Crystal; System; Functional; Length of the newly formed P-Ga bond in the product [angstrom]; Length of the newly formed H-As bond in the product [angstrom]
clean GaAs(111)A-(2×2) surface; "reaction PH2C(CH3)3(g) → PHC(CH3)3* + H* (dissociative adsorption; PHC(CH3)3 goes to the Ga atom and H to the As atom) at two bonded surface atoms (bare Ga and bare As), 1.66 nm² supercell"; r2SCAN+rVV10; 2.34; 1.51